First-principles data

r2SCAN run on rhombohedral CaErTe₂ in R3̄m, no. 166 finished: resistivity at 300 K = 32 μΩ cm
r2SCAN run on cubic PmMg in Pm3̄m, no. 221 finished: resistivity at 300 K = 62 μΩ cm